DFT results

Zn4AgLiAu6 (I4/mmm) by HISS (remark: doubtful: it includes the strain energy of another functional's geometry) -> energy of mixing from Au3AgZn2 and Au3LiZn2 in the P4/mmm structure -0.095 meV/atom